When V8GaC4 in C2/m is calculated with DFT (r2SCAN), the second-order elastic constant C$_{46}$ is 19.6 GPa. When ScNi$_{6}$Ge$_{4}$ in P$\bar{6}$m2, no. 187 is calculated with DFT (r2SCAN), the volume-normalised absorption cross-section of a small spherical particle in water over 400–700 nm is 15 μm²/μm³ and the volume-normalised absorption cross-section of a small spherical particle in water over 700–1350 nm is 5.3 μm²/μm³. We ran DFT (r2SCAN) on LaYPt$_{4}$Sn$_{2}$ in P$\bar{6}$m2, no. 187 and found that its average partial charge on lanthanum by Bader partitioning is 1.66 e, its average partial charge on yttrium by Bader partitioning is 1.84 e, its average partial charge on platinum by Bader partitioning is -1.17 e and its average partial charge on tin by Bader partitioning is 0.59 e. We ran r2SCAN+U on BaFe$_{2}$(SeO$_{3}$)$_{4}$ in P2/c, no. 13 and found that its conduction-band effective mass is 35.00 m_e. We ran r2SCAN shifted to the HSE06 gap on NaVOF$_{4}$ in P2$_{1}$/c, no. 14 and found that its n(0) is 1.63, its high-frequency relative permittivity is 2.66, its refractive index at 589 nm is 1.66, its long-wavelength refractive-index anisotropy is 0.094, its birefringence Δn at 589 nm is 0.101 and its reciprocal dispersive power is 34. We ran DFT (r2SCAN) on YSc$_{5}$N$_{6}$ in C2/m, no. 12 and found that its average partial charge on yttrium by Bader partitioning is 1.95 e, its average partial charge on scandium by Bader partitioning is 1.88 e and its average partial charge on nitrogen by Bader partitioning is -1.90 e. We ran DFT (r2SCAN) on YNbRu$_{2}$ in Fm$\bar{3}$m, no. 225 and found that its second-order elastic constant C$_{11}$ is 330 GPa, its second-order elastic constant C$_{12}$ is 106 GPa and its second-order elastic constant C$_{44}$ is 47.7 GPa. When Mn3FeN in Pm-3m is calculated with DFT (r2SCAN), the Drude plasma energy ħΩ_p is 2.43 eV, the rms electron group velocity at E$_{F}$ is 2.82 ×10⁵ m/s and the ρ$_{0}$ × λ is 24.8 ×10⁻¹⁶ Ω m². We ran DFT (r2SCAN) on Sr$_{3}$AuIn$_{3}$Ge$_{2}$ in P$\bar{6}$2m, no. 189 and found that its occupation n_5d per Au atom is 9.6, its occupied Au 5d band center relative to the Fermi level is -4.75 eV, its occupation n_5s per In atom is 1.3, its occupied In 5s band center relative to the Fermi level is -5.44 eV, its occupation n_5p per In atom is 2.3 and its occupied In 5p band center relative to the Fermi level is -2.73 eV. We ran r2SCAN+U on CsRbCuF4 in Cmcm and found that its volume is 18.0 Å3/atom. We ran r2SCAN+rVV10 on NaGaP$_{2}$Se$_{6}$ in P$\bar{3}$1c, no. 163 and found that its m$_{h}$ (∥ ab) is 2.5 m_e and its effective mass of holes in the c direction is 11 m_e. We ran DFT (r2SCAN) on BCuLa2Pt6 in R-3m and found that its ρλ figure of merit along the worst transport axis is 38.2 ×10⁻¹⁶ Ω m². We ran hybrid DFT (HSE06) on KLiSrCl4 in P21/m and found that its calculated VBM–CBM gap is 6.45 eV. We ran DFT (r2SCAN) on Sc$_{12}$Mg$_{3}$Zr in P4/mmm, no. 123 and found that its nearest-neighbour Sc–Sc distance is 3.21 Å, its Sc–Zr nearest-neighbor distance is 3.21 Å and its Sc–Mg nearest-neighbor distance is 3.25 Å. When Ho4Zr3O12 in P-1 is calculated with DFT (r2SCAN) (remark: 4f levels left out), the E_above_hull is 0.0 meV per atom and the density is 7.53 g/cc. We ran r2SCAN+rVV10 shifted to the HSE06 gap on Ga$_{4}$GeSb$_{2}$Te in I$\bar{4}$2m, no. 121 and found that its n(0) is 3.63, its high-frequency relative permittivity is 13.2, its refractive index at 589 nm is 4.86, its long-wavelength refractive-index anisotropy is 0.013, its birefringence Δn at 589 nm is 0.020 and its energy at which direct absorption first reaches 1 per micrometre is 1.01 eV. We ran r2SCAN+U on CaMgMnF$_{6}$ in P$\bar{3}$1c, no. 163 and found that its Mg–F nearest-neighbor distance is 1.99 Å, its Mn–F nearest-neighbor distance is 2.15 Å and its Ca–F nearest-neighbor distance is 2.25 Å. We ran r2SCAN+U on Rb$_{2}$NaMnF$_{6}$ in I4/mmm, no. 139 and found that its μ_0M_s is 0.31 T. When Ge5F12 in P21/c is calculated with r2SCAN+rVV10, the E(VB) − E(VB−1) is 0.00 eV. We ran DFT (r2SCAN) on Ca$_{2}$Al$_{3}$Si$_{4}$ in Cmc2$_{1}$, no. 36 and found that its average partial charge on calcium by Bader partitioning is 1.32 e, its average partial charge on aluminum by Bader partitioning is 0.86 e and its average partial charge on silicon by Bader partitioning is -1.30 e. We ran DFT (r2SCAN) on Ga$_{5}$Sn$_{2}$ in C2/m, no. 12 and found that its volume is 21.7 Å3/atom. When LaPtGa2 in Cmcm is calculated with DFT (r2SCAN), the second-order elastic constant C$_{44}$ is 47.2 GPa, the second-order elastic constant C$_{55}$ is 17.1 GPa and the second-order elastic constant C$_{66}$ is 43.9 GPa. When C$_{8}$H$_{10}$ClN$_{3}$O$_{2}$ in P$\bar{1}$, no. 2 is calculated with r2SCAN+rVV10, the average atomic basin volume of carbon from Bader analysis is 8.8 Å3, the average atomic basin volume of hydrogen from Bader analysis is 4.2 Å3, the average atomic basin volume of oxygen from Bader analysis is 17.5 Å3, the average atomic basin volume of nitrogen from Bader analysis is 14.8 Å3 and the average atomic basin volume of chlorine from Bader analysis is 36.1 Å3. When Er$_{2}$(C$_{2}$O$_{4}$)(HPO$_{3}$)$_{2}$·4H$_{2}$O in P$\bar{1}$, no. 2 is calculated with DFT (r2SCAN), the second-order elastic constant C$_{45}$ is -4.9 GPa, the second-order elastic constant C$_{46}$ is 0.1 GPa and the second-order elastic constant C$_{56}$ is 1.4 GPa.